DFT results

Formula & Symmetry & Case & Functional & Remark & Result \\
\hline
RuIr3O8 & No. 12 & nitrogen atom occupying an oxygen lattice site (site 3 of 3), 6.25% N & DFT-LDA & - & DOS near E_F (about ±0.4 eV) 0.441 states/eV per atom \\
W2MoCrN4 & P-3m1 & Ni substituting for Cr, 1 in 4 & GGA-PBEsol & - & DOS near E_F (about ±0.4 eV) 0.477 states/eV per atom; spin polarization near the Fermi level 5.45 %; total magnetization of the cell 4.07 Bohr magnetons; largest atomic spin magnetic moment 1.126 Bohr magnetons \\
Au3In2Ga4 & No. 164 & - & GGA-PBE & - & DOS near E_F (about ±0.4 eV) 0.318 states/eV per atom \\
Ni & Fm-3m & Mo substituting for Ni, 1 in 27 & GGA-PBE & - & DOS near E_F (about ±0.4 eV) 1.496 states/eV per atom; spin polarization near the Fermi level -50.57 %; total magnetization of the cell 12.09 Bohr magnetons; largest atomic spin magnetic moment 0.621 Bohr magnetons \\
ordered In0.5Al0.5As0.5Sb0.5 & No. 160 & silicon atom occupying an arsenic lattice site, 25% Si & DFT-LDA & - & DOS near E_F (about ±0.4 eV) 0.454 states/eV per atom \\
NiFe & No. 69 & neutral nickel vacancy (next to 7 Fe and 5 Ni), 32-atom cell & r²SCAN & - & DOS near E_F (about ±0.4 eV) 0.709 states/eV per atom; spin polarization near the Fermi level -61.30 %; total magnetization of the cell 54.8 Bohr magnetons; largest atomic spin magnetic moment 2.998 Bohr magnetons \\
ordered Sn0.25Si0.5Ge0.25 & No. 156 & - & GGA-PBE & doubtful & DOS near E_F (about ±0.4 eV) 0.073 states/eV per atom \\
Mo2GaC MAX phase & P63/mmc & neutral Ga vacancy, 32-atom cell & DFT-LDA & - & DOS near E_F (about ±0.4 eV) 0.578 states/eV per atom \\
LiIrAl2 & No. 225 & neutral lithium vacancy, 32-atom cell & GGA-PBE & - & DOS near E_F (about ±0.4 eV) 0.391 states/eV per atom \\
HfTi4Se10 & P-3m1 & - & GGA-PBEsol & - & DOS near E_F (about ±0.4 eV) 0.311 states/eV per atom \\
Ti2CN & No. 166 & - & r²SCAN & - & DOS near E_F (about ±0.4 eV) 0.297 states/eV per atom \\
Pt3Rh5 & No. 139 & - & GGA-PBEsol & - & DOS near E_F (about ±0.4 eV) 1.515 states/eV per atom \\